Simulation summary

Calculations on RbBe₂CN₃ in C2/c, monoclinic with HSE06 yield a computed energy band gap of 2.4 eV.
Calculations on TlHg₃SbTe₅ in R3̄m, rhombohedral with HSE06 yield a computed energy band gap of 0.6 eV.
Calculations on Tl₇V₂O₂Cl₉ in Pmmm, orthorhombic with r2SCAN+U+rVV10 yield a computed energy band gap of 0.0 eV.
Calculations on La4AsP3 in R-3m with HSE06 yield a computed energy band gap of 0.1 eV.
Calculations on (ClO₂)SbF₆ in P2/c, monoclinic with r2SCAN+rVV10 yield a computed energy band gap of 2.7 eV.
With r2SCAN+rVV10, we obtain for molybdenum technetium chloride (MoTcCl₇) in P1, triclinic a computed energy band gap of 0.9 eV.
Calculations on CeCuNSe in P4/nmm, tetragonal with HSE06 yield a computed energy band gap of 1.2 eV.
With HSE06, we obtain for RbK3Pt2C4 in P-3m1 a computed energy band gap of 1.7 eV.